Computed values

Mo3Co2Ni in P-6m2, on the lattice of Mo3Ru2Ni by r2SCAN (remark: without LO-TO splitting) => highest Γ-point phonon frequency 199 1/cm
YAgMgCa in F-43m, no. 216, under uniaxial strain of +3.6% in the [110] direction by HSE06 (remark: without LO-TO splitting) => highest Γ-point phonon frequency 226 1/cm
BaPb2Te3 in P-3m1 by rVV10+SOC (remark: without LO-TO splitting) => highest Γ-point phonon frequency 115 1/cm
orthorhombic tungstia in Pbcn, no. 60, at 12 GPa by HSE06 (remark: without LO-TO splitting) => highest Γ-point phonon frequency 1132 1/cm
CoKO2 in P4/nmm, no. 129, +2% (001) biaxial strain, out-of-plane dimension fixed by PET-OMat-S (machine-learned potential) (remark: not the ground state; without LO-TO splitting) => highest Γ-point phonon frequency 743 1/cm
HfSe in I41md, on the lattice of HfS by LDA (remark: without LO-TO splitting) => highest Γ-point phonon frequency 294 1/cm
Al2GaBAs4 in Pm, no. 6 by r2SCAN (remark: without LO-TO splitting) => highest Γ-point phonon frequency 584 1/cm
cubic antiperovskite rubidium auride oxide by PBEsol (remark: without LO-TO splitting) => highest Γ-point phonon frequency 181 1/cm
Nb2CSi in P6_3/mmc, no. 194 by HSE12 (remark: without LO-TO splitting) => highest Γ-point phonon frequency 640 1/cm
InAlSb2 in R3m by LDA (remark: without LO-TO splitting) => highest Γ-point phonon frequency 323 1/cm
Mg2STe in R3m by PBEsol (remark: without LO-TO splitting) => highest Γ-point phonon frequency 345 1/cm
Ga2Co3V in P4/mmm, no. 123 by HSEsol (remark: without LO-TO splitting) => highest Γ-point phonon frequency 337 1/cm
Zn2PtSr in R3m, no. 160 by PBEsol (remark: without LO-TO splitting) => highest Γ-point phonon frequency 216 1/cm
Sn2Si7C in R3m, no. 160, +1.5% (0001) biaxial strain, out-of-plane dimension fixed by r2SCAN (remark: without LO-TO splitting) => highest Γ-point phonon frequency 714 1/cm
PdNb in Pmma, no. 51 by HSE06 (remark: without LO-TO splitting) => highest Γ-point phonon frequency 218 1/cm
ordered Cd0.6Zn0.4Te in R3m, no. 160, [11-20] axis strained by +3%, remaining dimensions unchanged by HSE06 (remark: without LO-TO splitting) => highest Γ-point phonon frequency 180 1/cm